NaSbSe2 (C2/c), start: r²SCAN | G₀W₀@r2SCAN | smallest direct quasiparticle gap from G0W0 on top of r2SCAN: 1.23 eV | offset of the smallest direct gap above the band gap in G0W0 starting from r2SCAN: 0.06 eV [measured: NaSbSe2 (Fm-3m): band gap 1.3 eV (298 K, approximate)]